First-principles data

According to PBEsol, an isolated sheet of WVTe4 has an electronic density of states near the Fermi level (within about 0.2 eV) of 0.393 states/eV per atom.

According to RPBE, CsVBr3 (space group P63/mmc) (+1.5% biaxial strain in the (10-10) plane) (remark: not the ground state) has a maximum atom-resolved spin moment of 2.503 Bohr magnetons. Experimentally, unstrained CsVBr3 (CsNiCl3 type, P63/mmc) has an ordered moment of 1.87 μB (for V, neutron diffraction).